gaseous Ga(tBu), name: (tert-butyl)gallium | ωB97X-D3(BJ) | Hirshfeld charge on Ga: 0.20 e | t-butyl Hirshfeld charge: -0.20 e
gaseous GaCpMe2⁻, doublet, rearranged, anion of: (cyclopentadienyl)dimethylgallium | ωB97X-D3(BJ) | Hirshfeld charge on Ga: 0.15 e | Ga Hirshfeld spin population: 0.68
gaseous GaHFCl⁺, doublet, cation of: chlorofluorohydridogallium | ωB97X-D3(BJ) | Hirshfeld charge on Ga: 0.83 e | Hirshfeld charge on H: 0.02 e | Hirshfeld charge on F: -0.22 e | Hirshfeld charge on Cl: 0.37 e | Ga Hirshfeld spin population: 0.02 | H Hirshfeld spin population: 0.00
gaseous GaCl2(StBu), name: (tert-butanethiolato)dichlorogallium | ωB97X-D3(BJ) | Hirshfeld charge on Ga: 0.46 e | charge on each chlorine atom by Hirshfeld partitioning: -0.21 e | Hirshfeld charge on the tert-butanethiolato ligand: -0.05 e